intermetallic Ca2LaZn4 (Immm) was studied in r2SCAN, where its incompressibility equals 41 GPa.
Zr3TiIn2 (Cmmm) was studied in r2SCAN, where its incompressibility equals 99 GPa.
SrPdZnGe2 (strontium palladium zinc germanide) (I-4m2) was studied in r2SCAN, where its incompressibility equals 79 GPa.
WPd6Cu (P4/mmm) was studied in r2SCAN, where its incompressibility equals 201 GPa.